Within DFT (LDA), Mg₃AlB₈ [P6/mmm, hexagonal] is found to have an electronic density of states near the Fermi level (within about 0.4 eV) of 0.192 states/eV per atom.

YSc2InN [P4/mmm] was studied in DFT (LDA), where its electronic density of states near the Fermi level (within about 0.4 eV) equals 0.448 states/eV per atom.

Within rVV10, NbW₃S₈ [R-3m, rhombohedral] is found to have an electronic density of states near the Fermi level (within about 0.4 eV) of 0.431 states/eV per atom, a Voigt–Reuss–Hill shear modulus of 29.56 GPa, a Young's modulus E in the Hill approximation of 73.83 GPa, a stiffness matrix element C11 of 158.0 GPa, a stiffness matrix element C12 of 13.62 GPa and a stiffness matrix element C13 of 19.38 GPa.

B1 cadmium monoxide was studied in rev-vdW-DF2, where its electronic density of states near the Fermi level (within about 0.4 eV) equals 0.316 states/eV per atom.

Within rev-vdW-DF2, ordered Ba₀.₅Ca₀.₅PAs [P-1, triclinic] is found to have an electronic density of states near the Fermi level (within about 0.4 eV) of 0.208 states/eV per atom.

Within DFT-HSE06, Zr₆AlGa₂N₃ [C2/m, monoclinic] is found to have an electronic density of states near the Fermi level (within about 0.4 eV) of 0.301 states/eV per atom, a Voigt–Reuss–Hill shear modulus of 89.06 GPa, a Young's modulus E in the Hill approximation of 223.5 GPa, a maximum zone-centre vibrational frequency of the computational cell of 531.2 cm-1, a mixing energy relative to Zr₂GaN and Zr₂AlN in the R-3m structure of 2.638 meV/atom and a Poisson's ratio νH in the Hill approximation of 0.255.

Within DFT-PBEsol, ordered Zn₀.₇₅Cd₀.₂₅As₂ [P-3m1, trigonal] (remark: doubtful) is found to have an electronic density of states near the Fermi level (within about 0.4 eV) of 0.391 states/eV per atom.

Within DFT-PBEsol, elemental tin (Sn) [Fmmm, orthorhombic] is found to have an electronic density of states near the Fermi level (within about 0.4 eV) of 0.548 states/eV per atom, a maximum zone-centre vibrational frequency of the computational cell of 98.15 cm-1, a Drude plasma energy ħω_p averaged over directions of 11.41 eV and a mean ρ0 × λ over crystal directions of 5.943 10⁻¹⁶ Ω m².

Within DFT-HSE06, CoSn2 [Fm-3m] is found to have an electronic density of states near the Fermi level (within about 0.4 eV) of 0.381 states/eV per atom.

Within rVV10, ZrPtSTe₃ [Pm, monoclinic] is found to have an electronic density of states near the Fermi level (within about 0.4 eV) of 0.289 states/eV per atom.

Within rVV10, Pd3CoAg2 [P4/mmm] is found to have an electronic density of states near the Fermi level (within about 0.4 eV) of 0.817 states/eV per atom, a spin polarization ratio near the Fermi energy of -52.34 % and a largest on-site spin moment of 2.003 μ_B.

Within MS-B86bl, Al₃NPSb [Cm, monoclinic] is found to have an electronic density of states near the Fermi level (within about 0.4 eV) of 0.130 states/eV per atom.

TaIr₂ [P2/m, monoclinic] was studied in DFT-HSE06, where its electronic density of states near the Fermi level (within about 0.4 eV) equals 0.322 states/eV per atom.

Zr₅VAu₂ [P-4m2, tetragonal] was studied in DFT-r2SCAN (remark: not the ground state), where its electronic density of states near the Fermi level (within about 0.4 eV) equals 0.772 states/eV per atom, its spin polarization ratio near the Fermi energy equals -6.67 %, its maximum zone-centre vibrational frequency of the computational cell equals 248.0 cm-1, its largest on-site spin moment equals 2.352 μ_B and its mixing energy relative to V₃Au and Zr₃Au in the Pm-3n structure equals 6.805 meV/atom.

RePtMo₂S₈ [P-6m2, hexagonal] was studied in HSE06+D3(BJ), where its electronic density of states near the Fermi level (within about 0.4 eV) equals 0.293 states/eV per atom, its spin polarization ratio near the Fermi energy equals 30.64 % and its largest on-site spin moment equals 0.662 μ_B.

ordered PtS₀.₆SeTe₀.₄ [P3m1, trigonal] (under biaxial strain of -3% in the (0001) plane, other dimensions fixed) was studied in r2SCAN+D3(BJ), where its electronic density of states near the Fermi level (within about 0.4 eV) equals 0.236 states/eV per atom and its average of the two in-plane principal stresses (tension taken as positive) equals -7.564 GPa.

Zr₂Au [C2/m, monoclinic] was studied in WC, where its electronic density of states near the Fermi level (within about 0.4 eV) equals 0.695 states/eV per atom.

Within DFT-PBEsol, tungsten silicide (WSi₂) [Fddd, orthorhombic] is found to have an electronic density of states near the Fermi level (within about 0.4 eV) of 0.314 states/eV per atom and a maximum zone-centre vibrational frequency of the computational cell of 429.2 cm-1.

TiCu₂Pd [P4/mmm, tetragonal] was studied in HISS, where its electronic density of states near the Fermi level (within about 0.4 eV) equals 0.313 states/eV per atom, its spin polarization ratio near the Fermi energy equals 15.38 % and its largest on-site spin moment equals 1.420 μ_B.

Within HSE12+SOC, Ag₂GeTe₃ [Cm, monoclinic] is found to have an electronic density of states near the Fermi level (within about 0.4 eV) of 0.093 states/eV per atom.

WTa₅C₆ [C222, orthorhombic] was studied in DFT-r2SCAN, where its electronic density of states near the Fermi level (within about 0.4 eV) equals 0.365 states/eV per atom.

θ-manganese mononitride [I4/mmm, tetragonal] (uniaxial strain ε = -1.5% along [110]) was studied in DFT-HSE06, where its electronic density of states near the Fermi level (within about 0.4 eV) equals 0.203 states/eV per atom, its largest on-site spin moment equals 3.732 μ_B, its strain-induced change in total energy equals 2.129 meV/atom and its axial stress under uniaxial loading (tensile positive) equals -4.140 GPa. Measurements on unstrained MnN (θ, tetragonally distorted rocksalt, I4/mmm) find an ordered moment of 3.3 μB (for Mn, 298 K, neutron powder diffraction).

W2Ni [I4/mcm] was studied in HISS, where its electronic density of states near the Fermi level (within about 0.4 eV) equals 0.612 states/eV per atom.

Within DFT (LDA), SnPbGe₂CSi₃ [Pm, monoclinic] (remark: doubtful) is found to have an electronic density of states near the Fermi level (within about 0.4 eV) of 0.294 states/eV per atom.